## diamond cubic silicon, point defect Co_Si, lowest-energy configuration for each charge state
DFT-HSE06 results
ΔV_rel (q = -2, E_F = E_V): -0.2 Å^3
V_rel (q = -2, E_F = CBM): 5.4 Å^3
biaxial strain coefficient of the formation energy ((001) plane, tensile strain positive) in charge state -2, Fermi energy at the valence-band maximum: 2 meV/%
strain derivative of the defect formation energy under uniaxial tension along [110], charge state -2, Fermi level at the VBM: 1 meV/%

## gas-phase ion-pair formation e⁻ + Se(NH2)(NEtMe) → Se(NH2)⁻ + NEtMe⁺ (rearranged) + e⁻
B2GP-PLYP-D3(BJ)//ωB97X-D3(BJ) results
remark: not checked against measurements
thermochemical onset at 0 K: 5.79 eV

## amorphous WO3 with 4.1 OH/nm² (model of the native oxide on W), reaction Hf(NMe2)4 → HfC8H24N4(H2)* (in which the surface's O-H bond parts, with what it took from the surface in brackets; Hf(NMe2)4 = tetrakis(dimethylamido)hafnium) at a full inhibitor layer of (dimethylamino)trimethylsilane (bound by SiMe3(NMe2) + H* → SiC3H9* + C2H7N; 2.7 per nm²), 1.46 nm² periodic slab model
r2SCAN+rVV10 results
remark: not checked against measurements; a higher saddle may lie on the way; from a constrained structure, not a true saddle; one patch of a glass that a learned potential made
transition-state level, with the zero of energy at the separated reactants: 2.04 eV
activation barrier relative to the adsorbed state: 2.71 eV

## AlN(10-10) with NH2 on every surface Al and H on every surface N, one per atom, reaction N-AlMe2* + H → N-AlMe* + CH4 (ligand's removal by a hydrogen atom; following N-H* + AlMe3 → N-AlMe2* + CH4; the grafted Al is bonded to one N and one NH2 of the surface), 0.93 nm² simulation cell
transition-state theory on r2SCAN+rVV10 results
remark: not checked against measurements
common logarithm of the rate constant in s⁻¹ for the adsorbed reactant to cross the barrier at 300 °C: 5.4
common logarithm of the rate constant in s⁻¹ for the adsorbed reactant to cross the barrier at 400 °C: 6.6

## pristine (-111) facet of monoclinic-phase ZrO2, ordered monolayer of the alcohol C18H38O (R-OH → RO* + H*, R = octadecyl, H* on a surface anion), 1-molecule cell, 2.25 molecules/nm²
BEEF-vdW on rev-vdW-DF2 geometries results
remark: this kind of calculation missed its lab check; such changes were mostly too negative
work function shift ΔΦ on coating (vacuum-level step, excluding band bending): -0.47 eV

## diffusion of the Ti self-interstitial in bulk C54 TiSi2
DFT-r2SCAN results
remark: this method missed its lab check; a path might leave an antisite behind
E_mig: 1.08 eV

## breaking of the Ge-O bond in a cluster model of GeO2, Ge(OH)3-OGe(OH)3, on reaction with F⁻ in the aqueous phase, 3 extra explicit H2O, [etchant] = 1 M, associative alternative to the lowest pathway found
ωB97M-V/SMD//B3LYP-D4 results
remark: this method missed its lab check
effective activation Gibbs energy at 25 °C (maximum rise above the lowest preceding minimum, reactants included): 67.2 kJ mol⁻¹

## free-standing (101) slab of polar orthorhombic (Pca21) Hf0.5Zr0.5O2 with 8 cation layers, P along c, Hf and Zr ordered on alternate planes, adsorption of 1 × (F⁻ on the positive side, H⁺ on the negative side) per 37 Å²
one-shot HSE06 on r2SCAN+rVV10 orbitals and geometries results
remark: this method missed its lab check; sensitive to the arrangement of H; the k-mesh can miss a band edge
bulk-referenced ionization potential of the positively polarized surface: 7.74 eV
ionisation energy I from bulk E_v at the surface with negative bound charge: 6.89 eV

## an adlayer of atomic Hf on Hf/N-terminated HfN(100), 1.03 nm² cell
optB88-vdW//rev-vdW-DF2 results
remark: not checked against measurements; the program warned about an electronic state
E_f per adsorbate at 1.0 nm⁻² (average, referenced to bulk Hf): 2.17 eV
E_f per adsorbate at 9.7 nm⁻² (average, referenced to bulk Hf): 0.04 eV
E_f per adsorbate at 12.7 nm⁻² (average, referenced to bulk Hf): 0.22 eV

## gas-phase reaction SbH → Sb + H
a collision-limit estimate on PBE0-D3(BJ) results
remark: not checked against measurements
upper limit of log10 k∞ (k∞ in s⁻¹) at 200 °C: -11.6
upper limit of log10 k∞ (k∞ in s⁻¹) at 300 °C: -7.0
upper limit of log10 k∞ (k∞ in s⁻¹) at 400 °C: -3.8

## the gas-phase dissociative ionization e⁻ + TiOF → TiF⁺ + O + 2 e⁻
r2SCAN-D4//ωB97X-D3(BJ) results
remark: not checked against measurements; an electronic state is unsure
thermochemical onset at 0 K: 14.06 eV

## Co segregated at the Σ5 (310)[001] symmetric tilt grain boundary in fcc Cu, solute concentration at the boundary of 1 atom/0.81 nm²
DFT-r2SCAN results
remark: not checked against measurements
surface binding energy of the solute relative to a substitutional site in bulk Cu, negative for binding, at the most stable site on either fracture surface: 0.01 eV

## the gas-phase reaction Bi(NiPr2)3 → Bi(NHiPr)(NiPr2)2 + propene
transition-state theory on ωB97M(2)//PBE0-D3(BJ) results
remark: not checked against measurements
common logarithm of the unimolecular rate coefficient in the high-pressure limit (s⁻¹), 200 °C: -13.2
common logarithm of the unimolecular rate coefficient in the high-pressure limit (s⁻¹), 300 °C: -8.5
common logarithm of the unimolecular rate coefficient in the high-pressure limit (s⁻¹), 400 °C: -5.2

## cyclo[CH(CH3)CH2CH2CH2CH2] adsorbed on Si-terminated ZrSi2(021) (axes c < a < b)
detailed balance with unit sticking on optB88-vdW//rev-vdW-DF2 results
remark: the same calculation in rev-vdW-DF2 missed its lab check on binding energies
log10(k_des/s⁻¹) at 200 °C: 10.4
log10(k_des/s⁻¹) at 300 °C: 11.4
log10(k_des/s⁻¹) at 400 °C: 12.1

## a-Si3N4 with 4.3 NH2/nm² and 4.3 NH/nm², reaction [C5H7O2]* + Ru(dmbd)(CO)3 → [C5H7O2]Ru(dmbd)(CO)2* + CO (Ru(dmbd)(CO)3 = tricarbonyl(2,3-dimethylbutadiene)ruthenium) at a full inhibitor layer of acetylacetone (enol) (bound by Hacac + NH2* → C5H7O2* + NH3; 3.4 per nm²), less one molecule per cell,, 1.16 nm² periodic slab model
optB88-vdW//r2SCAN+rVV10 results
remark: not checked against measurements; its edge-sharing tetrahedra may be unusually reactive; one patch of a glass that a learned potential made; the slab has a lower form
energy change of reaction from isolated reactants to adsorbed products: 0.35 eV
energy of the separated products relative to the separated reactants: 0.57 eV

## (Zn, Nb)-codoped w-GaN with Zn on 4.17% and Nb on 2.08% of cation sites, σ = 0, Ga45Zn2NbN48 SQS (one configuration), homogeneous P reversal, wurtzite → h-BN-like → inverted wurtzite
DFT (LDA) results
remark: the same calculation in r2SCAN+rVV10 missed its lab check; real films switch at far lower fields
intrinsic coercive field from the maximum slope of the switching path, forward: 36.7 MV/cm
intrinsic E_c from the steepest slope of the path (backward): 36.8 MV/cm